First-principles data

According to r2SCAN, a Zn atom (neighbours O at 1.81, 1.90 and 1.90 Å; nearest metal Zn at 2.92 Å; 2.35 Å from the defect) at an O vacancy (charge +2; the missing O was bonded to 1 Ga and 3 Zn; nearest metals Zn at 2.0 Å, Zn at 2.3 Å, Zn at 2.5 Å, Ga at 3.2 Å and Ga at 3.2 Å) in amorphous Ga-Zn mixed oxide with a molar Ga-to-Zn ratio of 1:1 (remark: such values missed their lab check; a learned potential made the glass; includes a lasting rearrangement of the glass) has a ⁶⁷Zn quadrupole coupling C_Q (eQV_zz/h) of 55.3 MHz and an asymmetry parameter of the nuclear quadrupole interaction of 0.47. At the r2SCAN level, a Zn atom (bonded to 4 O; 2.96 Å from the defect) at an O vacancy holding one H (charge +1; as H on metal; the missing O was bonded to 1 In and 2 Ga; nearest metals Ga at 1.7 Å, In at 2.2 Å, Ga at 2.5 Å, Zn at 3.0 Å and Ga at 3.5 Å) in low-density non-crystalline InGaZnO₄ (mass density 5.53 g/cm³) (remark: such values missed their lab check; a learned potential made the glass) shows a ⁶⁷Zn quadrupole coupling C_Q (eQV_zz/h) of -14.5 MHz and an asymmetry parameter of the nuclear quadrupole interaction of 0.53. According to HSE06 on r²SCAN geometries, a Zn atom (bonded to 4 O; 3.35 Å from the defect) at an O vacancy holding two H (charge 0; as two H on metals; the missing O was bonded to 4 In; nearest metals In at 2.1 Å, In at 2.1 Å, In at 2.3 Å, In at 2.5 Å and In at 3.5 Å) in amorphous In-Zn mixed oxide with a molar In-to-Zn ratio of 1:1 (remark: such values missed their lab check; a learned potential made the glass; includes a lasting rearrangement of the glass) has a ⁶⁷Zn quadrupole coupling C_Q (eQV_zz/h) of 11.2 MHz. According to HSE06 on r²SCAN geometries, a Zn atom (bonded to 4 O; 2.12 Å from the defect) at an O vacancy (charge +2; the missing O was bonded to 2 In, 1 Ga and 1 Zn; nearest metals Ga at 1.7 Å, Zn at 2.1 Å, In at 2.4 Å, In at 2.5 Å and In at 3.5 Å) in In-Ga-Zn oxide (amorphous, 2:3:1 metal atomic ratio) (remark: such values missed their lab check; a learned potential made the glass; includes a lasting rearrangement of the glass) has a ⁶⁷Zn quadrupole coupling C_Q (eQV_zz/h) of 22.5 MHz. At the r2SCAN level, a Zn atom (bonded to 4 O at 1.92 to 2.04 Å) in amorphous In-Ga-Zn oxide (In:Ga:Zn = 1:2:1) (defect-free, quenched sample 4) (remark: such values missed their lab check; a learned potential made the glass) shows a ⁶⁷Zn quadrupole coupling C_Q (eQV_zz/h) of 26.8 MHz and an asymmetry parameter of the nuclear quadrupole interaction of 0.58. According to HSE06 on r²SCAN geometries, a Zn atom (bonded to 4 O at 1.87 to 2.01 Å) in In-Ga-Zn oxide (amorphous, 3:1:2 metal atomic ratio) (non-defective cell, melt-quench realization 5) (remark: such values missed their lab check; a learned potential made the glass) has a ⁶⁷Zn quadrupole coupling C_Q (eQV_zz/h) of -14.6 MHz. At the r²SCAN with semicore states level, a Zn atom (bonded to 4 O at 1.97 to 2.02 Å) in In-Ga-Zn oxide (amorphous, 1:1:2 metal atomic ratio) (non-defective cell, melt-quench realization 5) (remark: such values missed their lab check; a learned potential made the glass) shows a ⁶⁷Zn quadrupole coupling C_Q (eQV_zz/h) of -10.8 MHz. At the r2SCAN level, a Zn atom (bonded to 5 O; to 4 O without the defect; 2.65 Å from the defect) at interstitial H (charge -1; as a hydroxyl; nearest metals Ga at 2.4 Å, Ga at 2.5 Å, Zn at 2.6 Å, Zn at 2.7 Å and In at 2.8 Å) in In-Ga-Zn oxide (amorphous, 1:3:2 metal atomic ratio) (remark: such values missed their lab check; a learned potential made the glass; metals trap two of the electrons, and in HSE06 such forms are almost never as stable as charge +1) shows a ⁶⁷Zn quadrupole coupling C_Q (eQV_zz/h) of 17.4 MHz and an asymmetry parameter of the nuclear quadrupole interaction of 0.79. At the r2SCAN level, a Zn atom (bonded to 4 O; 3.45 Å from the defect) at interstitial H (charge -1; as a hydroxyl; nearest metals Zn at 2.3 Å, Zn at 2.3 Å, Zn at 2.4 Å, Zn at 2.5 Å and Zn at 2.7 Å) in amorphous In-Zn mixed oxide with a molar In-to-Zn ratio of 1:3 (remark: such values missed their lab check; a learned potential made the glass; it may ionize in a larger cell; metals trap two of the electrons, and in HSE06 such forms are almost never as stable as charge +1; includes a lasting rearrangement of the glass) shows a ⁶⁷Zn quadrupole coupling C_Q (eQV_zz/h) of 15.9 MHz and an asymmetry parameter of the nuclear quadrupole interaction of 0.49. According to LAK on r²SCAN geometries, a Zn atom (bonded to 4 O; 2.74 Å from the defect) at interstitial H (charge -1; as H on metal; nearest metals Zn at 1.7 Å, In at 2.0 Å, Zn at 2.7 Å, In at 2.8 Å and In at 3.2 Å) in amorphous In-Zn mixed oxide with a molar In-to-Zn ratio of 2:1 (remark: such values missed their lab check; a learned potential made the glass; usually not the lowest form at this charge) has a ⁶⁷Zn quadrupole coupling C_Q (eQV_zz/h) of 33.2 MHz. According to LAK on r²SCAN geometries, a Zn atom (bonded to 4 O; 2.83 Å from the defect) at interstitial H (charge +1; as a hydroxyl; nearest metals Zn at 2.5 Å, Zn at 2.5 Å, Zn at 2.6 Å, Zn at 2.7 Å and Zn at 2.8 Å) in amorphous In-Zn mixed oxide with a molar In-to-Zn ratio of 1:5 (remark: such values missed their lab check; a learned potential made the glass; includes a lasting rearrangement of the glass) has a ⁶⁷Zn quadrupole coupling C_Q (eQV_zz/h) of 19.9 MHz. According to r2SCAN, a Zn atom (bonded to 4 O; 2.86 Å from the defect) at an O vacancy holding two H (charge 0; as two H on metals; the missing O was bonded to 4 In and 1 Zn; nearest metals Zn at 1.7 Å, In at 2.4 Å, In at 2.6 Å, In at 2.7 Å and In at 2.7 Å) in amorphous In-Zn mixed oxide with a molar In-to-Zn ratio of 5:1 (remark: such values missed their lab check; a learned potential made the glass) has a ⁶⁷Zn quadrupole coupling C_Q (eQV_zz/h) of -21.1 MHz and an asymmetry parameter of the nuclear quadrupole interaction of 0.78.